Calculated properties

Task: estimate the PBE0-D3(BJ)//ωB97X-D3(BJ) result for the gas-phase ion-pair formation e⁻ + SnCl2(thf) → SnCl(thf)⁺ + Cl⁻ + e⁻ (thf: tetrahydrofuran) (remark: not checked against measurements).
Answer: 0 K thermochemical threshold energy 6.47 eV

Task: estimate the HSE06 result for K at a substitutional site (K_Si) in diamond cubic Si (Fd-3m).
Answer: E_ZPL (electron capture, initial charge +1) 0.68 eV, lattice relaxation energy for electron capture by the +1 charge state 0.17 eV, ⟨ħω⟩ (e⁻ capture, initial q = +1) 30 meV, classical electron capture barrier for charge state +1 0.40 eV, photoluminescence peak energy for radiative recombination of a conduction-band electron with the defect in charge state +1 0.52 eV and FWHM at 300 K of the luminescence from electron capture by a centre of charge +1 0.23 eV

Q: What does PBE0-D3(BJ)/SMD//B3LYP-D4 give for ethylenediamine-assisted hydrolysis of the Si–N bond in the silicon nitride cluster model SiF3-NHSiH3 in aqueous solution (extra explicit waters: 3, etchant: 1 M, mechanism: associative) (remark: this method missed its lab check; another path, with a much lower barrier, may be taken instead; ωB97M-V's Si-N barriers are far below those from measured etch rates)?
A: The overall free-energy barrier ΔG‡ (25 °C, largest climb from the reactants or any earlier minimum) is 40.3 kJ mol⁻¹ and the log10 k (Eyring, per bond, k in s⁻¹, 25 °C, 1 M etchant) is 5.7.

Task: estimate the harmonic transition-state theory on rev-vdW-DF2 result for *AlH2F → *AlH2 + *F over W(110) (remark: this method missed its lab check on barriers).
Answer: log10 kf(200 °C) in s⁻¹ 0.1, log10 kf(300 °C) in s⁻¹ 2.3, log10 kf(400 °C) in s⁻¹ 3.8, log10 kb (s⁻¹ per site, unit coverages) at 300 °C 10.8 and log10 of the reactive uptake coefficient per gas-surface collision at T = 300 °C 0.0